Simulation summary

| compound | method | remark | electronic dielectric constant | static dielectric constant |
|---|---|---|---|---|
| amorphous 65In₂O₃-35Ga₂O₃ (mol%) | r²SCAN+rVV10 | a learned potential made the glass | 4.22 | 16.0 |
| amorphous Sb₃₃Ge₅Te₆₂ | r²SCAN+rVV10 | a learned potential made the glass | 19.8 | 52.8 |
| amorphous 56.5Al₂O₃-38.7MgO-4.8Y₂O₃ (mol%) | r²SCAN+rVV10 | a learned potential made the glass | 2.87 | 9.09 |
| amorphous Si60Mg40 oxynitride with 46% N | r²SCAN+rVV10 | a learned potential made the glass | 3.22 | 8.48 |